Simulation summary

According to r²SCAN+rVV10, the (0001) surface of HgMo3S6 (P6322) has a surface energy γ of 0.11 J m-2.
According to the bands' velocities (r²SCAN, with PBEsol's spin-orbit correction), In2SbTe (P4/mmm) (spin-orbit: if heavy) has a r2SCAN plasma energy including any spin-orbit correction of 5.81 eV.
According to r2SCAN meta-GGA, NiCo2Mn3 (P-3m1) has a cell volume per atom of 11.8 Å³/atom.
According to Meep, on r²SCAN, PdCuO2 (Pmmm) has an image contrast of the mask's dense lines of 98.2 % and a mask ΔBF between two pitches of 6.0 nm.